Computed values

the reaction Ru(C2H5)Cp(CO)2* + H* → Ru(C2H5)(CO)2* + CpH* on Ru(10-15) was studied in r2SCAN+rVV10//rev-vdW-DF2 (remark: the same calculation in rev-vdW-DF2 missed its lab check; only an estimate, as no saddle converged), where its activation barrier from reactants adsorbed at infinite separation equals 1.82 eV.

Within rev-vdW-DF2, the reaction Mo(PhEt)* + O* → Mo* + cyclo[C(CH2CH3)(O)CHCHCHCHCH]* on Mo(321) (PhEt: ethylbenzene) (remark: this method missed its lab check; the saddle is only one stage's, and another may be higher; the barrier may be too low, as DFT didn't follow the whole path; DFT didn't follow the whole path) is found to have an activation barrier from reactants adsorbed at infinite separation of 2.45 eV.

Within optB88-vdW//rev-vdW-DF2, the reaction CH2CHCHCHO* + O* → CH2CHCHCO* + OH* on Ir(211) (remark: the same calculation in rev-vdW-DF2 missed its lab check; a much lower path may exist) is found to have an activation barrier from reactants adsorbed at infinite separation of 2.39 eV.

SiCH3* + H* → CH4* + Si* on an Si-terminated NbSi2(10-12) slab was studied in optB88-vdW//rev-vdW-DF2 (remark: the same calculation in rev-vdW-DF2 missed its lab check), where its activation barrier from reactants adsorbed at infinite separation equals 2.35 eV.

the reaction Al(CH3CH(CH2)CH3)* + H* → Al* + CH3CH(CH3)CH3* on Al-terminated Al3Ta(110) was studied in RPBE//rev-vdW-DF2 (remark: a lower minimum lies just before the saddle), where its activation barrier from reactants adsorbed at infinite separation equals 1.35 eV.

the reaction CH3NC(CH3)NCH2* + O* → CH3NC(CH3)NCH* + OH* on the Rh(111) surface was studied in RPBE//rev-vdW-DF2, where its activation barrier from reactants adsorbed at infinite separation equals 1.39 eV.

Within RPBE//rev-vdW-DF2, the reaction AlH3I* + ScI2* → AlH2I* + ScHI2* on Al/Sc-terminated Al3Sc(111) (remark: a pose with a barely broken bond is lower; the barrier may be too low, as DFT didn't follow the whole path; a lower minimum lies just before the saddle; the top lies below the separated reactants or products) is found to have an activation barrier from reactants adsorbed at infinite separation of -0.60 eV.

Within r2SCAN+rVV10//rev-vdW-DF2, the conversion of adsorbed TiF4 and adsorbed AlI2 into adsorbed AlFI2 and adsorbed TiF3 on Al-terminated Al3Ti(110) (remark: the same calculation in rev-vdW-DF2 missed its lab check) is found to have an activation barrier from reactants adsorbed at infinite separation of 0.70 eV.

Within RPBE//rev-vdW-DF2, the reaction Al(C2H5)3* + Ti(N(CH3)2)2Cl2* → Al(C2H5)3Cl* + Ti(N(CH3)2)2Cl* on Al-terminated γ-TiAl(110) (remark: close to its periodic image, so may depend on the cell's size; further bonds break past the saddle) is found to have an activation barrier from reactants adsorbed at infinite separation of 1.15 eV.

the surface reaction N2H4(ads) + Cl(ads) → NH2NH(ads) + HCl(ads) on N/Ti-terminated TiN(100) was studied in optB88-vdW//rev-vdW-DF2 (remark: the same calculation in rev-vdW-DF2 missed its lab check; freeing the products takes more than this barrier; only an estimate, as no saddle converged; a reactant or product has no intact minimum), where its activation barrier from reactants adsorbed at infinite separation equals 1.56 eV.

Within r2SCAN+rVV10//rev-vdW-DF2, TaI5(a) + H(a) → TaI4(a) + HI(a) on TaSi2(10-12) (Si-terminated) (remark: the same calculation in rev-vdW-DF2 missed its lab check; the barrier may be far too high, as the path may not begin at the reactant's lowest pose; only an estimate, as no saddle converged) is found to have an activation barrier from reactants adsorbed at infinite separation of 2.55 eV.

Within RPBE//rev-vdW-DF2, the reaction RhCl(PF3)2* + Al(CH3)2* → Al(CH3)2Cl* + Rh(PF3)2* on the Al/Rh-terminated RhAl(110) surface (remark: only an estimate, as no saddle converged; the top lies below the separated reactants or products) is found to have an activation barrier from reactants adsorbed at infinite separation of -0.34 eV.